Simulation summary

InGa$_3$As$_3$N (space group Pm) was studied in DFT-PBEsol, where its volume equals 20.6 Å³/atom. TiSn$_2$Se$_6$ (space group C2/m) (under biaxial strain of -1% in the (001) plane) was studied in r2SCAN+rVV10, where its theoretical band gap equals 0.00 eV. Within DFT (r2SCAN), thallium hexafluoroantimonate (TlSbF$_6$) (space group R$\bar{3}$) is found to have a hole mass (harmonic mean over directions) of 3.604 m_e. In$_2$Ga$_3$BSb$_6$ (space group Pmm2) was studied in DFT-PBEsol, where its transverse speed of sound in a polycrystal equals 2.140 km/s and its elastic Debye temperature equals 232.8 K. Within RS-DDH, Mg2SSe (space group R-3m) is found to have a theoretical smallest direct gap of 3.904 eV. Within r2SCANh, CdMgSSe (space group R3m) is found to have a theoretical smallest direct gap of 2.286 eV. HfIn$_2$ (space group P4/mmm) was studied in DFT-PBEsol, where its density of states within about 0.4 eV of the Fermi level equals 0.665 states/eV per atom. VRh$_2$Sn (space group I4/mmm) was studied in DFT (r2SCAN), where its density of states within about 0.4 eV of the Fermi level equals 0.679 states/eV per atom, its spin polarisation near the Fermi level equals 57.11 % and its largest spin moment on one atom equals 1.768 μB. Within DFT-PBEsol, MgZrIrCu (space group F-43m) (remark: without LO-TO splitting) is found to have a highest zone-center phonon of 291 cm-1. Within PET-OMat-S (machine-learned potential), AgInGeTe$_4$ (space group I$\bar{4}$) is found to have a volume of 35.7 Å³/atom. Gd$_3$GaO (space group P$\bar{4}$m2) (keeping the Gd$_3$AlO lattice) was studied in DFT-PBEsol (remark: doubtful), where its density of states within about 0.4 eV of the Fermi level equals 1.264 states/eV per atom. In2GaAl3As6 (space group P3m1) was studied in MS2, where its theoretical smallest direct gap equals 0.651 eV. Zn3BiI3 (space group Pm) was studied in DFT (r2SCAN), where its theoretical band gap equals 0.72 eV. Within PBEsol+D3(BJ), Cs$_2$Al$_2$P$_2$S (space group C2/m) (under biaxial strain of -2% in the (001) plane) is found to have an energy relative to the unstrained cell of 6.092 meV/atom and a mean in-plane stress, positive in tension of -1.926 GPa. Within DFT-PBEsol, NaBiTi2O6 (space group Pmm2) (remark: doubtful: it relaxed to a cell whose proportions differ from the given one's by over 8%) is found to have a hole mass (harmonic mean over directions) of 1.634 m_e, a shear modulus (Hill average) of 44.10 GPa, a Young's modulus (Hill average) of 112.9 GPa, a Poisson's ratio (Hill average) of 0.280 and a longitudinal speed of sound in a polycrystal of 4.987 km/s. Within HSEsol+SOC, W$_2$TiC$_2$Si (space group Cm) is found to have a density of states within about 0.2 eV of the Fermi level of 0.149 states/eV per atom.